the aqueous cleavage of the Si-O bond of Si(OSiH3)2(SiH3)-OSiH3 (a cluster model of silicon's native oxide) by water (helped by H3PO4), 3 further explicit waters, etchant at 1 mol/L, direct path with no adduct / ωB97M-V/SMD//B3LYP-D4 (remark: this method missed its lab check) / gas-phase electronic part of the Gibbs energy barrier at 25 °C: 32.8 kJ/mol / continuum solvation part of the Gibbs energy barrier at 25 °C: -5.3 kJ/mol / zero-point part of the Gibbs energy barrier at 25 °C: 2.6 kJ/mol / thermal enthalpy part of the Gibbs energy barrier at 25 °C: -4.1 kJ/mol / entropic (-TΔS) part of the Gibbs energy barrier at 25 °C: 70.8 kJ/mol